Simulation summary

## TiAlO3 (titanium aluminum oxide) [R3c, no. 161]
SevenNet-l3i5 (machine-learned potential) results
bulk modulus B0: 209 GPa

## Na3CaYSe4 (sodium calcium yttrium selenide) [P-43m, no. 215]
PET-OMat-S (machine-learned potential) results
bulk modulus B0: 34 GPa

## Sc2AgTiN4 [P-6m2]
PET-MAD-S 1.6 (machine-learned potential) results
bulk modulus B0: 159 GPa

## TiNbS4 (titanium niobium sulfide) [Cmmm, no. 65]
MACE-MPA-0 (machine-learned potential) results
remark: doubtful: the cell is unstable against strain in DFT
bulk modulus B0: 79 GPa

## BaVO3 (barium vanadium oxide) [Pm-3m, no. 221]
DFT (LDA) results
bulk modulus B0: 209 GPa

## CaMnFeP2 [I-4m2]
SevenNet-0 (machine-learned potential) results
bulk modulus B0: 83 GPa

## As2GaIn2N [Cm, no. 8]
PET-OMat-S (machine-learned potential) results
bulk modulus B0: 68 GPa

## intermetallic Cs3Bi [Fm-3m, no. 225]
DFT-r2SCAN results
bulk modulus B0: 10 GPa

## Al7Si [P4/mmm, no. 123]
PET-OMAD-S (machine-learned potential) results
bulk modulus B0: 78 GPa

## B2NP [P3m1, no. 156]
DFT-PBE results
bulk modulus B0: 214 GPa

## ordered Ta0.5Nb0.5Co3 [P4/mmm, no. 123]
DFT-PBEsol results
bulk modulus B0: 268 GPa

## EuBi3 [P4/mmm]
SevenNet-l3i5 (machine-learned potential) results
bulk modulus B0: 46 GPa

## intermetallic LuMnHg2 [P4/mmm, no. 123]
MACE-MPA-0 (machine-learned potential) results
bulk modulus B0: 63 GPa

## ordered Cd0.25Hg0.75Te [P-43m, no. 215]
DFT (LDA) results
bulk modulus B0: 51 GPa

## SiSSe [P3m1]
PBE+D3(BJ) results
bulk modulus B0: 45 GPa

## Mg2Pb [Fm-3m]
DFT-PBEsol results
bulk modulus B0: 39 GPa
experiment: bulk modulus = 38.6 GPa

## ordered InP0.5As0.5 [Pm, no. 6]
DFT-r2SCAN results
bulk modulus B0: 63 GPa

## cubic perovskite Cl3KPb
DFT-PBEsol results
bulk modulus B0: 25 GPa

## intermetallic Ta5NbRu6 [C2/m, no. 12]
PET-OMAD-S (machine-learned potential) results
bulk modulus B0: 247 GPa

## SnGe [F-43m]
DFT-PBEsol results
bulk modulus B0: 52 GPa

## HfN8Si5 [Pm, no. 6]
SevenNet-0 (machine-learned potential) results
bulk modulus B0: 199 GPa

## Na3Bi [Fm-3m]
DFT-PBEsol results
bulk modulus B0: 20 GPa

## AuCuSn2 [P-3m1]
DFT-PBE results
bulk modulus B0: 76 GPa

## Pt4AgCuIn2 [P4/mmm]
MACE-MPA-0 (machine-learned potential) results
bulk modulus B0: 156 GPa